GeSi2 in P3m1, neutral vacant silicon site (VSi) (site 6 of 8), 36-atom cell, Si-rich growth conditions by PET-OMAD-S (machine-learned potential) → formation enthalpy 3.0 eV
B20 NiSi in P213, neutral vacant nickel site (VNi), 32-atom cell, Si-rich growth conditions by GGA-PBEsol → formation enthalpy 0.2 eV
InGaAlP3 in P3m1, neutral In-on-Al antisite, 24-atom cell, from the pure elements by GGA-PBEsol (remark: doubtful) → formation enthalpy 0.8 eV
half-Heusler TiPtSn in F-43m, neutral Ti vacancy, 24-atom cell, from the pure elements by GGA-PBE (remark: doubtful: it includes the strain energy of another functional's geometry) → formation enthalpy 3.7 eV
ordered Cd0.5Hg0.5Te in P-4m2, neutral vacant mercury site (VHg), 32-atom simulation cell, with respect to the elemental phases by PET-OMAD-S (machine-learned potential) → formation enthalpy 1.6 eV
Hg3Zn3Se3Te2S in P31m, neutral antisite mercury on the zinc sublattice (HgZn), 36-atom simulation cell, with respect to the elemental phases by r²SCAN+SOC (remark: doubtful: it includes the strain energy of another functional's geometry) → formation enthalpy 1.0 eV
4H-ZnS in P63mc, neutral vacant sulfur site (VS) (site 2 of 2), 32-atom cell, Zn-rich growth conditions by DFT-LDA (remark: doubtful: it includes the strain energy of another functional's geometry) → formation enthalpy 2.7 eV
PtS2, neutral antisite sulfur on the platinum sublattice (SPt) in a sheet, 36-atom cell, Pt-rich growth conditions by GGA-PBE → formation enthalpy 3.3 eV
HfZrCrN3 in P3m1, neutral hydrogen interstitial defect (H_i), 24-atom simulation cell, with respect to the elemental phases by GGA-PBE → formation enthalpy 1.5 eV
In2GaP3 in I-4m2, neutral antisite gallium on the phosphorus sublattice (GaP) (next to 2 Ga and 2 In), biaxially strained by -1% in the (001) plane (ordered-cell indices), supercell of 30 atoms, chemical potentials of the pure elements by PET-OMat-S (machine-learned potential) → formation enthalpy 2.0 eV
In5P2AsSb2 in P1, neutral vacant indium site (VIn) (site 2 of 5), 30-atom simulation cell, with respect to the elemental phases by PBE+D3 (remark: doubtful: it includes the strain energy of another functional's geometry) → formation enthalpy 2.2 eV
Na2HgO2 in I4/mmm, neutral lithium interstitial defect (Li_i), 25-atom simulation cell, with respect to the elemental phases by GGA-PBEsol (remark: doubtful: it includes the strain energy of another functional's geometry) → formation enthalpy -0.6 eV
NaInW2O8 in P2, neutral vacant oxygen site (VO) (site 3 of 4), 24-atom simulation cell, with respect to the elemental phases by r²SCAN → formation enthalpy 4.3 eV
TiSSe, neutral vacant titanium site (VTi) in a sheet, 36-atom simulation cell, with respect to the elemental phases by GGA-PBEsol (remark: doubtful) → formation enthalpy 6.1 eV
ordered Hf0.5Zr0.5O2 in Pc, neutral vacant oxygen site (VO) (site 4 of 4), 24-atom simulation cell, with respect to the elemental phases by DFT-LDA (remark: doubtful: it includes the strain energy of another functional's geometry) → formation enthalpy 7.0 eV
Li3Pb in Fm-3m, neutral vacant lead site (VPb), 32-atom cell, Pb-rich growth conditions by GGA-PBE → formation enthalpy 1.4 eV